First-principles data

Within LDA, HfZrTiSe6 [P312] (remark: doubtful: it includes the strain energy of another functional's geometry) is found to have a ΔE$_{mix}$ vs. P$\bar{3}$1m HfTi$_2$Se$_6$ and P$\bar{3}$1m HfZr$_2$Se$_6$ of 9.605 meV per atom.